InGa7N7As [Pm], point defect v_N^{0} (site 3 of 7), 32-atom cell, chemical potentials of the pure elements by SevenNet-0 (machine-learned potential) (remark: doubtful: it relaxed to a cell whose proportions differ from the given one's by over 8%) => formation energy E_f 1.93 eV
MgRhNiIn [F-43m], point defect In_Ni^{0}, 32-atom cell, chemical potentials of the pure elements by PBEsol => formation energy E_f 1.24 eV
Ga2AlB2As5 [R3m], point defect v_As^{0} (next to 4 B), 30-atom cell, chemical potentials of the pure elements by r2SCAN+D3(BJ) (remark: doubtful: it includes the strain energy of another functional's geometry) => formation energy E_f 4.44 eV
YNi4Cu8 [C2/m], point defect H_i^{0}, 26-atom cell, chemical potentials of the pure elements by r2SCAN+rVV10 => formation energy E_f 0.08 eV
VW2Si6 [C222], neutral V vacancy, 36-atom cell, from the pure elements by HSE06 (remark: doubtful: it includes the strain energy of another functional's geometry) => formation energy E_f 3.38 eV
Zr5Pb3 [P63/mcm], point defect Pb_Zr^{0} (5-fold site), 32-atom cell, Pb-rich growth conditions by r2SCAN+SOC (remark: doubtful: it includes the strain energy of another functional's geometry) => formation energy E_f 1.38 eV
Co2AgCu [Cm], point defect Co_Cu^{0}, 36-atom cell, chemical potentials of the pure elements by r²SCAN => formation energy E_f 0.21 eV
ZrAl3 [C2/m], neutral H interstitial, 32-atom cell, Al-rich by PBEsol (remark: doubtful: it relaxed to a cell whose proportions differ from the given one's by over 8%) => formation energy E_f 0.21 eV
In6PAs5 [R3], point defect Cu_i^{0}, 24-atom cell, chemical potentials of the pure elements by r²SCAN => formation energy E_f 1.83 eV
Zr5BSn3 [P63/mcm], point defect v_Zr^{0} (17-fold site), 36-atom cell, chemical potentials of the pure elements by HSE06 (remark: doubtful: it includes the strain energy of another functional's geometry) => formation energy E_f 4.86 eV
Hf2TiTaN [P4/mmm], point defect Ta_Ti^{0}, 30-atom cell, chemical potentials of the pure elements by r2SCAN+SOC => formation energy E_f 0.49 eV
pyrochlore gadolinium iridate, point defect O_i^{0}, 44-atom cell, chemical potentials of the pure elements by r²SCAN => formation energy E_f 1.95 eV